First-principles data

amorphous InGaZnO4, Zn atom (bonded to 4 O at 1.94 to 2.06 Å), defect-free, quenched sample 4 / LAK on r²SCAN geometries (remark: such values missed their lab check; a learned potential made the glass) / quadrupole coupling C_Q of ⁶⁷Zn 19.4 MHz